α-cristobalite SiO2(101) surface with 4.9 single silanol groups per nm², band of the Si-H stretch of SiH3 bonded to O (the higher in wavenumber of 2 such; 2 modes per cell) at the reacting site before the step O-SiH3* + H2O → O-SiH2(OH)* + H2 (earlier: SiH3(NiPr2) binds at O-H and loses NiPr2 as HNiPr2), 1.6 nm² surface cell
functional: rev-vdW-DF2
remark: such values missed their lab check in r2SCAN+rVV10
intensity-weighted average harmonic wavenumber: 2178 cm⁻¹

gas-phase reaction Ir(C5Me5)(chd) → Ir(chd) + C5Me5, chd: 1,3-cyclohexadiene
functional: r²SCAN-D4//PBE0-D3(BJ)
remark: not checked against measurements
bond dissociation enthalpy at 298 K: 487.0 kJ/mol

monoclinic hafnium(IV) oxide (space group P21/c, no. 14), substitutional rhenium impurity at the hafnium site (ReHf), net magnetization 0 μB (q = +3), 1 μB (q = +2)
functional: r²SCAN
remark: the host also self-traps holes; such barriers missed their lab check, and real ones can be far lower
classical activation energy for hole capture at charge +2, from the CC diagram: 0.00 eV
nonradiative hole capture barrier in the Marcus approximation, charge state +2 before capture: 0.00 eV

amorphous Si3N4 with areal densities of 4.3 × 10¹⁴ NH2/cm² and 4.3 × 10¹⁴ NH/cm², surface N atom (bonded to 3 Si, and to Hf of the adsorbate; 1.4 Å below the adsorbate-free surface's top heavy atom) beside reacted HfI4 (split into HfI3 (on N) and I (on Si)), at a coverage of 0.86/nm²
functional: PBEsol ΔSCF on r²SCAN+rVV10 geometries
remark: its lab check passed, but had no case like this; one small patch, and a learned potential made the glass; the surface is metastable, as it has a lower form; other products may be lower
EB(N 1s) (adsorbate-free surface E_vac = 0, calibrated to one experimental line): 402.01 eV
N 1s chemical shift referenced to the substrate's own N 1s line: 0.84 eV

the aqueous equilibrium [GeF3(OH)2]⁻ + HF ⇌ [GeF4(OH)(H2O)]⁻
functional: ωB97M-V/SMD//B3LYP-D4 with no outer waters
remark: not checked against measurements, and ωB97M-V/SMD's mean absolute error on binding constants is 8.1 log units
common logarithm of the reaction equilibrium constant at 25 °C: 3.9
standard Gibbs energy of reaction (ΔrG°) at 25 °C: -22.1 kJ/mol

a-InGaZnO4 (low density, 5.53 g/cc), O atom (bonded to 2 Ga and 1 Zn; 3.81 Å from the defect) at an O vacancy (charge +2; the missing O was bonded to 1 In and 3 Zn; nearest metals Zn at 2.1 Å, In at 2.2 Å, Zn at 2.7 Å, Zn at 2.8 Å and Ga at 3.3 Å)
functional: HSE06 on r²SCAN geometries
remark: such values missed their lab check; a learned potential made the glass
¹⁷O quadrupolar coupling constant C_Q: 5.47 MHz

4H-carborundum (space group P63mc, no. 186), missing silicon atom (VSi), 4H polytype, charge -4, on the Si site with 4 C at 1.88 to 1.89 Å, atom: C with 3 Si at 1.77 Å, 2.1 Å from the defect
functional: HSE06 ΔSCF on r²SCAN geometries
remark: such values missed their lab check
carbon 1s core-electron binding energy minus its value at the same site in the defect-free lattice: -3.47 eV
ΔEB(C 1s) relative to the perfect-crystal C site average: -3.50 eV

O on an outer site of N in free-standing monolayer MoSi2N4
functional: HSE06
remark: a carrier spreads over the cell; such sites, shapes and spins missed their lab check
M_tot (spin only, q = 0): 1 Bohr magnetons
shortest O–Si bond length, charge state 0: 1.80 angstrom
net atomic charge of O from Bader analysis, charge state 0: -1.70 e

gas-phase dissociative ionization e⁻ + GeCl3(NHMe) → GeCl2(NHMe) + Cl⁺ + 2 e⁻
functional: B2GP-PLYP-D3(BJ)//ωB97X-D3(BJ)
remark: not checked against measurements
thermochemical reaction threshold ΔE(0 K): 16.70 eV

Zr5Sn3S (space group P63/mcm), r2SCAN structure
functional: r²SCAN + spin-orbit coupling + Boltzmann transport with a constant mean free path
remark: the same calculation in r2SCAN missed its lab check; so anisotropic that a polycrystal's value can lie far from the mean
Hall carrier density at 295 K from the absolute value of the average Hall coefficient: 3.65 ×10²² cm⁻³
Hall mobility μH at 295 K per nanometer of mean free path: 0.529 cm2/V·s

surface-fluorinated bixbyite-type In2O3(111) with 3.4 F atoms/nm² in bridging positions, etch step *InF2 + HF(g) → *InF2-F + H (on 1 O) (HF splitting its H-F bond), cell area 1.78 nm²
functional: r²SCAN+rVV10
interatomic distance between the newly bonded In and F atoms in the product: 2.02 angstrom

t-zirconium(IV) oxide, substitutional niobium impurity at the zirconium site (NbZr)
functional: DD-RSH-CAM
remark: this method missed its lab check on levels
emission linewidth at 300 K for hole capture by the 0 charge state: 0.76 eV

an O vacancy holding one H in amorphous In-Ga-Zn oxide (In:Ga:Zn = 2:1:1), charge +1, with H bonded to Ga at 1.61 Å, Zn at 1.85 Å, and 2.78 Å from the nearest O
functional: r²SCAN
remark: a learned potential made the glass; this method's wavenumbers just missed their lab check
largest harmonic wavenumber of the hydrogen vibrations: 1710 cm⁻¹
Bader charge of H: -0.43 e

pristine Ru(0001), reaction Hf(NO3)4 → HfN4O12* (with its ring open) at a full inhibitor layer of acetylacetone (enol) (bound by Hacac → C5H7O2* + ½ H2; 2.5 per nm²), surface cell area 1.57 nm²
functional: optB88-vdW//r²SCAN+rVV10
remark: not checked against measurements; from a constrained structure, not a true saddle; the inhibitors move aside, over an unknown barrier; the top may be a constrained point on the way into the layer
ΔETS (vs. separated reactants): -0.38 eV

a shorted capacitor of tetragonal (P4mm) BaTiO3 (001) between SrO-ended SrRuO3(001) electrodes, 13 cation planes thick, ending in TiO2, cubic perovskite SrRuO3 strained to fit the film, abrupt single-domain model
functional: r²SCAN+rVV10
remark: not checked against measurements
lowest eigenvalue of the in-plane strain tensor of the electrode matched to the film (tension positive): 1.2 %
higher principal epitaxial strain of the electrode on the film (tensile positive): 1.2 %

CFClI⁺ + F + 2e⁻ channel in electron ionization of gaseous CF2ClI
functional: B2GP-PLYP-D3(BJ)//ωB97X-D3(BJ)
remark: this method's mean absolute error is over its lab check's limit
thermochemical reaction threshold ΔE(0 K): 12.55 eV

the reaction Al(acac)I* → AlI* + acac* on Al-terminated θ-CuAl2(001), acac: acetylacetonate
functional: harmonic transition-state theory on RPBE//rev-vdW-DF2
remark: the surface itself rearranges
log10 of the forward rate coefficient in s⁻¹ at 200 °C: 1.9
log10 of the forward rate coefficient in s⁻¹ at 300 °C: 3.8
log10 of the forward rate coefficient in s⁻¹ at 400 °C: 5.2
log₁₀(k_−1/s⁻¹), reverse step, per site with θ = 1 for each reacting adsorbate, T = 300 °C: 6.5

reaction Rh(acac)* + H* → Rh* + Hacac* on Rh(211), Hacac: acetylacetone (enol), acac: acetylacetonate
functional: r²SCAN+rVV10//rev-vdW-DF2
remark: this method puts whole depositions too far uphill; the slab's lower magnetic state isn't used
reaction energy for separately adsorbed reactants and products: 0.37 eV

non-crystalline Ga-Zn oxide of metal composition Ga:Zn = 1:5, O atom (bonded to 4 Zn; 3.08 Å from the defect) at interstitial H (charge -1; as H on metal; nearest metals Zn at 1.6 Å, Zn at 2.7 Å, Zn at 2.8 Å, Zn at 3.0 Å and Zn at 3.2 Å)
functional: HSE06 on r²SCAN geometries
remark: such values missed their lab check; a learned potential made the glass; usually not the lowest form at this charge; includes a lasting rearrangement of the glass
¹⁷O quadrupolar coupling constant C_Q: -1.70 MHz

zinc blende Si0.5Ge0.5, substitutional copper impurity at the silicon site (CuSi), an ordered alloy, charge -2, spin 1/2, about Cs symmetry, nucleus: Cu with 4 Ge at 2.32 to 2.36 Å, part of the defect, 2.36 Å from the atom with the most spin
functional: DD-PBE0 on HSE06 geometries
remark: not checked against measurements
⁶³Cu quadrupole coupling constant CQ: -36.3 MHz

bare Si(100) p(2×2) surface with tilted dimers, F atom (in FS; bonded to S) of reacted SF4 (split into FS (on Si) and 3 × F (on Si)), at a coverage of 0.85/nm²
functional: r²SCAN on r²SCAN+rVV10 geometries
remark: other products may be lower; less sure, as electrons probably drifted into a level that the hole pulls down
net Bader charge of the core-ionized fluorine atom, core-hole charge included: 0.02 e
increase in the adsorbate's Bader electron population with the core hole (an overestimate of the charge transfer): 0.51

N on O's site in amorphous In-Ga-Zn oxide (In:Ga:Zn = 3:2:1), at an O site originally bonded to Ga at 1.88 Å, Zn at 2.15 Å, In at 2.17 Å, Ga at 2.25 Å
functional: HSE06 (relaxed in HSE06)
remark: a learned potential made the glass; not checked against measurements, and a related check on crystals missed; one site in one model
effective U parameter (correlation energy): 0.05 eV

gaseous HfCl2I, name: dichloroiodohafnium
functional: ωB97M-V//ωB97X-D3(BJ)
remark: not checked against measurements
ionization energy without geometry relaxation: 7.84 eV
IP_ad: 7.64 eV
adiabatic electron affinity Eea: 1.38 eV

F on O's site in amorphous In-Ga-Zn oxide (In:Ga:Zn = 5:1:6), at an O site originally bonded to In at 2.14 Å, In at 2.20 Å, In at 2.21 Å
functional: DD-PBE0
remark: a learned potential made the glass; not checked against measurements; one site in one model; includes a lasting rearrangement of the glass
Ec − ε(+/-): -0.50 eV